Calculated properties

compound; symmetry; case; functional; remark; result
LaSb (lanthanum antimonide); I4/mmm; in the NdSb lattice; PBE; -; N(E) within ~0.4 eV of E_F 0.208 states/eV per atom
Zn3Cd3STe5; Pmmm; -; PBE; doubtful; N(E) within ~0.4 eV of E_F 0.317 states/eV per atom
Ti4S3Se4Te; P3m1; -; rev-vdW-DF2; -; N(E) within ~0.4 eV of E_F 0.489 states/eV per atom
TiNbO4; Pmn21; -; r2SCAN; doubtful; N(E) within ~0.4 eV of E_F 0.411 states/eV per atom
InAgO; Cmme; pressurized to 9 GPa; PBEsol; -; N(E) within ~0.4 eV of E_F 0.139 states/eV per atom
WCoNi2Si8; P2/m; -; PBE; -; N(E) within ~0.4 eV of E_F 0.432 states/eV per atom
Al4HfZrC5; R3m; -; vdW-DF2; -; N(E) within ~0.4 eV of E_F 0.150 states/eV per atom
Cr5Te8; P-3m1; -; PBE; -; "N(E) within ~0.4 eV of E_F 0.439 states/eV per atom; spin polarization ratio near the Fermi energy 67.87 %; max. atomic spin moment m_s 3.081 Bohr magnetons"